{"compound": "otherwise H-covered Si(001)-2×1", "system": "reaction SnCl4(g) → SnCl3* + Cl* (dissociative adsorption) at the two atoms of one dimer (bare Si and bare Si), 2.36 nm² cell", "method": "r2SCAN+rVV10", "length of the newly formed Sn-Si bond in the product [Å]": 2.58, "length of the newly formed Cl-Si bond in the product [Å]": 2.07}